When a Nb_Hf-Sc_Hf pair in m-HfO2 (charge -1, spin 1/2, about C1 symmetry, nucleus: Nb with 7 O at 1.96 to 2.28 Å, part of the defect and with the most spin) is calculated with HSE06 hybrid DFT (remark: transition-metal guests' couplings missed their lab check; much of the isotropic part may be the PAW potential's error; the PAW potential put a test molecule's isotropic part far off; the orbital term is left out, and may be large), the smallest-magnitude ⁹³Nb A-tensor eigenvalue is -25.1 MHz, the intermediate-magnitude principal value of the ⁹³Nb hyperfine tensor is -359 MHz, the largest-magnitude principal value of the ⁹³Nb hyperfine tensor is -366 MHz and the core-polarisation (CP) term in the isotropic HFCC of niobium-93 is -49.6 MHz.